Computed values

With MS0, we obtain for the Co_Ir defect (site 1 of 2) in Ir₂Si [Pnma, #62] (1 in 16) a density of states within about 0.4 eV of the Fermi level of 0.475 states/eV per atom. With BLYP, we obtain for Hf substituting for Nb in Nb3In [Pm-3n] (1 in 24) (remark: doubtful: the cells may differ in a second way, such as a distortion that only some of them made, so their differences needn't come from the stated change) a density of states within about 0.4 eV of the Fermi level of 1.247 states/eV per atom. Calculations on Hf₃La₄O₁₂ [R-3, #148] with hybrid DFT (HSE06) yield a density of 8.294 g/cm³, a mean distance to the nearest neighbour of 2.127 Å, a lattice constant a of 5.774 Å, a lattice constant c of 26.69 Å and a mean distance from Hf to its 6 nearest neighbours of 2.080 Å. With SCAN+rVV10, we obtain for the (110) surface of Au2AgZn [P4/mmm] (8.5 Å film) a density of states within about 0.2 eV of the Fermi level of 0.251 states/eV per atom.